crystal & symmetry & case & functional & cell volume per atom [Å³ per atom] \\
\hline
Hf18Ge10O & Fmm2 & no spin & r²SCAN & 19 \\
CsCa2PdSbO6 & C2/c, monoclinic & - & r2SCAN+rVV10 & 15 \\